We ran HSE06-D3//r2SCAN+rVV10 on trimethyl(pyrrolidino)silane adsorbed on Si(100)-(2×1), with one Cl on each dimer atom (coverage 0.85 per nm², intact) (remark: not checked against measurements) and found that its adsorption energy (negative if bound) is -0.57 eV.
When ZnEt2 adsorbed on bare GaN(10-10) (coverage 0.55 per nm², intact) is calculated with RPBE-D3//r2SCAN+rVV10 (remark: not checked against measurements; at best metastable, as a reacted form is lower in r2SCAN+rVV10), the adsorption energy (negative if bound) is -1.31 eV.
We ran rev-vdW-DF2//r2SCAN+rVV10 on WOCl4 adsorbed on hydroxylated m-ZrO2(-111), 4.5 bridging OH nm⁻² (coverage 0.75 per nm², intact) (remark: not checked against measurements; a bond of the surface opens) and found that its adsorption energy (negative if bound) is -2.15 eV.
When AsH3 adsorbed on the α-cristobalite SiO2 (101) surface with 2.4 OSiMe3 nm⁻² and 2.4 OH nm⁻² (coverage 0.61 per nm², intact) is calculated with rev-vdW-DF2//r2SCAN+rVV10 (remark: not checked against measurements; one of several forms of this termination), the adsorption energy (negative if bound) is -0.28 eV.
We ran r2SCAN+rVV10 on hexafluoroacetylacetone (enol) adsorbed on fluorinated β-Ga2O3(010), with 2.9 terminal F and 8.7 bridging F per nm² (coverage 0.73 per nm², intact) (remark: not checked against measurements; the surface is metastable, as it has a lower form) and found that its adsorption energy (negative if bound) is -1.54 eV.
When atomic N adsorbed on amorphous Al2O3 with 7.2 F per nm² (coverage 0.90 per nm²) is calculated with ωB97M-V//r2SCAN+rVV10 (remark: not checked against measurements; one small patch, and a learned potential made the glass; the surface is metastable, as it has a lower form; a bond of the surface opens), the adsorption energy (negative if bound) is -1.81 eV and the adsorption energy (against half a free N2 molecule) is 3.20 eV.
When SiH3 adsorbed on the clean Mo(110) surface (coverage 0.89 per nm², intact) is calculated with r2SCAN+rVV10 (remark: this method missed its lab check; at best metastable, as a reacted form is lower in r2SCAN+rVV10), the adsorption energy (negative if bound) is -4.03 eV.
When the CH4/Ru(10-15) adsorption system is calculated with rev-vdW-DF2 (remark: this method missed its lab check), the adsorption energy (negative if bound) is -0.30 eV.
We ran RPBE-D3//r2SCAN+rVV10 on H2S on a fluorinated monoclinic HfO2(001) slab with 7.6 F in bridging sites per nm² (coverage 0.95 per nm², intact) (remark: not checked against measurements; one of several forms of this termination; the surface is metastable, as it has a lower form) and found that its adsorption energy (negative if bound) is -0.74 eV.
We ran vdW-DF2 on WCl5 adsorbed on the clean W(110) surface (coverage 0.88 per nm², intact) (remark: the same calculation in r2SCAN+rVV10 missed its lab check; at best metastable, as a reacted form is lower in r2SCAN+rVV10) and found that its adsorption energy (negative if bound) is -3.69 eV.
When the AlI/Cu(111) adsorption system is calculated with r2SCAN+rVV10//rev-vdW-DF2 (remark: the same calculation in rev-vdW-DF2 missed its lab check), the adsorption energy (negative if bound) is -2.72 eV and the formation energy (against Al(s), HI(g) and H2(g)) is -1.86 eV.
We ran RPBE-D3//r2SCAN+rVV10 on (3-aminopropyl)triethoxysilane adsorbed on β-Si3N4(0001) with 6.0 NH2 and 6.0 NH per nm² (coverage 0.67 per nm², intact) (remark: not checked against measurements) and found that its adsorption energy (negative if bound) is -1.05 eV.
We ran rev-vdW-DF2//r2SCAN+rVV10 on CH4 on the wurtzite ZnO(10-10) facet, hydroxylated with 3.0 terminal and 3.0 bridging OH per nm² and carrying 3.0 H2O per nm² (coverage 0.75 per nm², intact) (remark: not checked against measurements) and found that its adsorption energy (negative if bound) is -0.16 eV.
We ran HSE06-D3//r2SCAN+rVV10 on SiCl4/fluorinated rutile-SnO2(110) (F_t 4.7 nm⁻², F_br 4.7 nm⁻²) (coverage 0.78 per nm², intact) (remark: not checked against measurements; depends on the slab's thickness; at best metastable, as a reacted form is lower in r2SCAN+rVV10) and found that its adsorption energy (negative if bound) is -0.53 eV.
When C2H5SH* on clean NiAl(110) (coverage 1.08 per nm², intact) is calculated with vdW-DF2 (remark: the same calculation in r2SCAN+rVV10 missed its lab check), the adsorption energy (negative if bound) is -0.31 eV.
We ran RPBE-D3//r2SCAN+rVV10 on InMe3 adsorbed on chlorinated rutile TiO2(110), with 2.6 terminal Cl and 2.6 bridging Cl per nm² (coverage 0.87 per nm², intact) (remark: not checked against measurements; partly dissociated, with a bond stretched by over 18%; depends on the slab's thickness; at best metastable, as a reacted form is lower in r2SCAN+rVV10) and found that its adsorption energy (negative if bound) is -1.08 eV.
We ran RPBE//rev-vdW-DF2 on the CH3CCH/Rh(211) adsorption system (remark: the same calculation in rev-vdW-DF2 missed its lab check) and found that its adsorption energy (negative if bound) is -1.93 eV and its formation energy (against CH4(g) and H2(g)) is 3.03 eV.
When acetic acid adsorbed on Ge(100)-(2×1), with one OH and one H on each dimer, and every OH on the same side of the row (coverage 0.78 per nm², intact) is calculated with ωB97M-V//r2SCAN+rVV10 (remark: not checked against measurements), the adsorption energy (negative if bound) is -0.87 eV.
When MoI3 adsorbed on Si-terminated tetragonal MoSi2(112) is calculated with optB88-vdW//rev-vdW-DF2 (remark: the same calculation in rev-vdW-DF2 missed its lab check), the adsorption energy (negative if bound) is -5.39 eV and the formation energy (against Mo(s), HI(g) and H2(g)) is -4.80 eV.
When SiBr2Cl2 bound to the Si-terminated (210) face of TiSi (unit cell with b < c < a) is calculated with optB88-vdW//rev-vdW-DF2 (remark: the same calculation in rev-vdW-DF2 missed its lab check), the adsorption energy (negative if bound) is -0.82 eV and the formation energy (against HCl(g), SiH4(g), HBr(g) and H2(g)) is -3.98 eV.